crystal  symmetry  functional  remark  result
xenon(111) [Fm3̄m]/Ag₂ZnSiS₄(010) [Pc]  -  r2SCAN+rVV10 with HSE06 band edges  -  valence offset (film less substrate) -1.46 eV; conduction offset (film less substrate) 2.53 eV
Hf2V2C3  R-3m  r2SCAN meta-GGA  -  density 9.85 g/cm³; energy above competing phases 138 meV/atom; cohesive energy 7.14 eV/atom; states at Fermi level 0.37 per eV per atom
InₓGa₁₋ₓAs (x = 0.6875)/InAs₁₋ₓPₓ (x = 0.75) interface (substrate: In₀.₇₅Al₀.₂₅As(001))  -  HSE06+SOC  -  electron barrier from the first layer into the second 0.315 eV; hole barrier from the first layer into the second 0.291 eV; calculated first layer's gap 0.405 eV; calculated second layer's gap 1.01 eV
CdIn3GeN5  P21  HSE06 hybrid DFT  -  complexity factor of the electrons in HSE06 0.9; electron mass in HSE06, in the lightest direction 0.12 mₑ; electron mass in HSE06, in the heaviest direction 0.12 mₑ; least vertical distance from the electrons' band to the next, near its edge, in HSE06 1.67 eV; assured complexity factor of the electrons in HSE06 0.9; assured density-of-states mass of the electrons in HSE06 0.11 mₑ
bilayer with zirconium disulfide on top of phosphorene  -  r2SCAN+rVV10 with HSE06 band edges  unreliable, as it has next to no gap  electron barrier from the lower sheet into the upper -1.07 eV
Fm-3m CaS(100) on P-4m2 Si3Ge(112) [diamond structure (110)], fit 3  -  r2SCAN+rVV10  -  work of separation 0.566 J/m²; shortest distance across 2.33 Å; interface dipole -1.90 eV
I41md NbAs(101) on P63mc AlN(10-10)  -  r2SCAN+rVV10  -  shortest distance across 1.95 Å; interface dipole 0.621 eV
Fm-3m Au(100) on Cmce LaOS(201)  -  r2SCAN+rVV10  this method failed a lab check: work of separation  work of separation 0.905 J/m²
Fm-3m LiBr(100) on Fm-3m SrSe(100)  -  r2SCAN+rVV10  -  work of separation 0.303 J/m²; shortest distance across 2.57 Å; interface dipole 0.207 eV
tungsten trioxide (001) [P4/nmm]/cesium hexachlorostannate (100) [Fm3̄m] junction  -  r2SCAN+rVV10  -  work of separation 0.132 J/m²; shortest distance across 3.12 Å; interface dipole 0.740 eV
P21/c Co2Al9(101) on P21/m V2O5(001)  -  r2SCAN+rVV10  -  shortest distance across 1.76 Å; interface dipole -3.03 eV
iron(110) deposited on wurtzite-structured zinc oxide (112̄0)  -  r2SCAN+rVV10 with HSE06 band edges  -  electron barrier -0.0433 eV
Fm-3m LiF(100) on P-4m2 AlInP2(001) [zincblende (100)]  -  r2SCAN+rVV10 with HSE06 band edges  -  valence offset (film less substrate) -5.16 eV; conduction offset (film less substrate) 4.50 eV
P42/mnm ZnF2(100) on P42/mnm SnO2(100), fit 2  -  r2SCAN+rVV10  -  work of separation 2.39 J/m²; shortest distance across 1.93 Å; interface dipole -0.0426 eV
silver thioarsenite (112̄0) [R3c]/TlErS₂(0001) [R3̄m] junction  -  r2SCAN+rVV10  -  work of separation 0.297 J/m²; shortest distance across 2.89 Å; interface dipole 0.768 eV
rhombohedral Be₃V₂Si  R3̄m, no. 166  r2SCAN meta-GGA  -  bulk modulus 186 GPa
Fm-3m NaCl(100) on I4/mmm Sr3Ti2O7(001)  -  r2SCAN+rVV10  -  work of separation 0.906 J/m²; shortest distance across 2.41 Å; interface dipole 1.32 eV
AuSn(101̄0) [P6₃/mmc]/barium stannate (100) [Pm3̄m] junction, coincidence cell 3  -  r2SCAN+rVV10  this method failed a lab check: work of separation  work of separation 1.25 J/m²
P-1 HfZrO4(001) [baddeleyite (001)] on 4H SiC(11-20)  -  r2SCAN+rVV10  -  work of separation 3.67 J/m²; shortest distance across 1.66 Å; interface dipole -0.896 eV
tellurium trioxide (0001) [R3̄c]/tungsten disulfide (0001) [P6₃/mmc]  -  r2SCAN+rVV10 with HSE06 band edges  -  valence offset (film less substrate) -3.05 eV; conduction offset (film less substrate) -1.40 eV
iron(110) deposited on scheelite-structured calcium tungstate (001)  -  r2SCAN+rVV10  -  spacing 1.63 Å
TbMg(100) [Pm3̄m]/indium fluoride (101̄4) [R3̄c] junction  -  r2SCAN+rVV10  this method failed a lab check: work of separation  work of separation 4.79 J/m²
tin dioxide (110) [P4₂/mnm] with a PtCoO₂(011̄2) [R3̄m] overlayer, coincidence cell 3  -  r2SCAN+rVV10 with HSE06 band edges  this method failed a lab check: a barrier's change between two metals on one substrate  electron barrier -0.0923 eV; hole barrier 2.95 eV
tetragonal HfPaN₂ (110)  P4/mmm, no. 123  r2SCAN meta-GGA  -  work function 2.12 eV